Y2Au3Al4Sn (C222), Al-site Zn (ZnAl) (site 1 of 3), 1 in 12 | PET-OMAD-S (machine-learned potential) | substitution energy 0.59 eV
Sr2Au4Ga3Al (C222), Au-site Pd (PdAu) (site 3 of 3), 1 in 12 | GGA-PBEsol | substitution energy -0.16 eV
V2P (Pnma), vanadium-site Mo (Mo(V)) (13-fold site), 1 in 16 | HSE | substitution energy 0.86 eV
AuTlS2 (P4/mbm), Si substituting for Tl, 1 in 8 | SCAN+rVV10 (remark: doubtful: it includes the strain energy of another functional's geometry) | substitution energy 3.27 eV
Mg3TiRh4 (P4/mmm), Au substituting for Rh, 1 in 16 | BEEF-vdW (remark: doubtful: it includes the strain energy of another functional's geometry) | substitution energy 0.07 eV
B2 PdIn, In-site Lu (LuIn), 1 in 16 | HSE | substitution energy -1.17 eV
YAuO (P4/nmm), Y-site Ta (TaY), 1 in 8 | LDA (remark: doubtful: it includes the strain energy of another functional's geometry) | substitution energy 2.95 eV
Sc2CuSi3 (Fmmm), Sc-site Lu (LuSc) (next to 2 Cu and 10 Si), 1 in 12 | r²SCAN+D3(BJ)-ATM | substitution energy -0.10 eV
VMn3Te8, Mn-site Cr (Cr(Mn)) in a sheet, 1 in 9 | SevenNet-l3i5 (machine-learned potential) | substitution energy -0.18 eV
Ru2NiB2 (P4/mbm), Ni-site Pt (PtNi), 1 in 8 | HSE (remark: doubtful: it includes the strain energy of another functional's geometry) | substitution energy 0.75 eV
Ti4AlGeC2 (P-6m2), Ge-site Si (SiGe), 1 in 4 | GGA-PBEsol | substitution energy 0.10 eV
Co6SiGe2 (P-62m), Ge-site As (AsGe), 1 in 6 | r²SCAN | substitution energy 0.14 eV